First-principles data

[r2SCAN+rVV10] α-cristobalite SiO2(101) surface with 4.9 single silanol groups per nm², surface O atom (bonded to H and Si, and to Hf of the adsorbate; donating an H bond to N; level with the adsorbate-free surface's top heavy atom) beside the adsorbed product of the step O-Hf(C5H5)(NMe2)2* + O3 → O-Hf(NMe2)2(C5H5O3)* (earlier: HfCp(NMe2)3 binds at O-H and loses NMe2 as HNMe2), 0.61 nm⁻² coverage (remark: the product may have lower forms): O-H bond distance = 0.98 Å, O-Si bond distance = 1.64 Å, length of the O-Hf bond to the adsorbed species = 2.52 Å, donated H-bond length (H···N) = 2.00 Å
[r2SCAN+rVV10] hydroxylated α-Al2O3(0001) surface with 15.3 bridging OH groups per nm², surface O atom (bonded to H and 2 Al, and to Al of the adsorbate; 0.1 Å above the adsorbate-free surface's top heavy atom; one of 2 alike) beside the adsorbed product of the step O-H* + AlCl3 → O-AlCl2* + HCl, 0.73 nm⁻² coverage (remark: the product may have lower forms): O-H bond distance = 0.97 Å, shortest O-Al bond distance = 1.88 Å, largest bond length d(O–Al) = 2.19 Å, length of the O-Al bond to the adsorbed species = 1.92 Å